- bare silicon (001) wafer surface, 2×1 reconstructed, reaction C2H4(g) → C2H4* (addition to dangling bonds; one C atom bonds to each site) at the two atoms of one dimer (bare Si and bare Si), A = 2.36 nm² per surface cell: r2SCAN+rVV10 zero-point energy correction to the activation energy from the adsorbed state -0.01 eV, ZPE contribution to the saddle-point energy relative to the separated reactants 0.06 eV, zero-point vibrational contribution to ΔE_ads in the pre-reaction state 0.07 eV, zero-point energy correction to the reaction energy from the separated reactants to the product 0.10 eV